Simulation summary

With r2SCAN, we obtain for tetragonal Au3Co2Ti3 (P4/mmm) (remark: the magnetic order is undecided) a magnetic moment per atom of 0.00 μB/atom. Calculations on orthorhombic PbO (Cmcm) with HSE06+D3 yield a magnetic moment per atom of 0.00 μB/atom. Calculations on rhombohedral Ti4AcLa3O14 (R-3m) with r2SCAN+U yield a magnetic moment per atom of 0.00 μB/atom. With r2SCAN+rVV10, we obtain for orthorhombic Al2Te2Se (Cmc2_1) a magnetic moment per atom of 0.00 μB/atom. With HSEsol, we obtain for monoclinic Sc2Be4Zn3Mg3LiNaSe14 (Pm) a magnetic moment per atom of 0.00 μB/atom. Calculations on low-temperature clinopyroxene CrLiSi2O6 with r2SCAN+U yield a magnetic moment per atom of 0.00 μB/atom. With HSE06+D3, we obtain for triclinic BaCs3SiAsS3 (P1) a magnetic moment per atom of 0.00 μB/atom. Calculations on triclinic IrCo6CrAs24 (P-1) with r2SCAN (remark: the magnetic order is undecided) yield a magnetic moment per atom of 0.00 μB/atom. With r2SCAN, we obtain for triclinic Cu24AsSe9S2 (P1) a magnetic moment per atom of 0.00 μB/atom. Calculations on orthorhombic BeTa (Cmcm) with r2SCAN yield a magnetic moment per atom of 0.00 μB/atom. With r2SCAN+rVV10, we obtain for orthorhombic Al3In2As5 (Pmn2_1) a magnetic moment per atom of 0.00 μB/atom. With r2SCAN, we obtain for cubic GaGd3O (Pm-3m) a magnetic moment per atom of 0.00 μB/atom. With r2SCAN, we obtain for B2 GaRu a magnetic moment per atom of 0.00 μB/atom. With r2SCAN+rVV10, we obtain for orthorhombic In6Rh5Li (Pmmn) a magnetic moment per atom of 0.00 μB/atom. Calculations on BiCu24As7S32 (P-42m) with HSEsol yield a magnetic moment per atom of 0.00 μB/atom. Calculations on orthorhombic HfYRb2O3N (Cmce) with r2SCAN+rVV10 yield a magnetic moment per atom of 0.00 μB/atom. With r2SCAN, we obtain for nisbite (NiSb2) a magnetic moment per atom of 0.00 μB/atom. With r2SCAN, we obtain for orthorhombic Bi3GeVMoO12 (Fdd2) a magnetic moment per atom of 0.00 μB/atom. Calculations on tetragonal EuZn7Ni8C32N32 (I-42m) with r2SCAN (remark: the magnetic order is undecided) yield a magnetic moment per atom of 0.09 μB/atom. With r2SCAN, we obtain for monoclinic Nb3SrCl3F6 (C2/m) a magnetic moment per atom of 0.00 μB/atom. With r2SCAN+rVV10, we obtain for rhombohedral Ga3ZnAs3Te (R3m) a magnetic moment per atom of 0.00 μB/atom. With PBEsol, we obtain for Hf4N5H2 (P-3m1) a magnetic moment per atom of 0.00 μB/atom. Calculations on orthorhombic HfSr2O4 (Pbam) with r2SCAN yield a magnetic moment per atom of 0.00 μB/atom. With r2SCAN, we obtain for monoclinic Al3CrMoSi (P2/c) a magnetic moment per atom of 0.00 μB/atom. Calculations on monoclinic CuAg3S3 (P2_1/m) with r2SCAN yield a magnetic moment per atom of 0.00 μB/atom. Calculations on tetragonal Bi2Sr4O (I4mm) with r2SCAN+rVV10 yield a magnetic moment per atom of 0.00 μB/atom. With HSEsol, we obtain for cubic Be7Zn24SiTe32 (P-43m) a magnetic moment per atom of 0.00 μB/atom. With r2SCAN, we obtain for hexagonal Pt2B (P6_3/mmc) a magnetic moment per atom of 0.00 μB/atom. Calculations on triclinic SnCd15Ge16N32 (P1) with r2SCANh yield a magnetic moment per atom of 0.00 μB/atom. With r2SCAN, we obtain for Ce6NbO12 (R-3) (remark: the magnetic order is undecided) a magnetic moment per atom of 0.26 μB/atom. With r2SCAN, we obtain for monoclinic Ni2ZrY (P2_1/m) a magnetic moment per atom of 0.00 μB/atom. Calculations on rhombohedral Tl3Si26 (R3m) with r2SCAN+rVV10 yield a magnetic moment per atom of 0.00 μB/atom.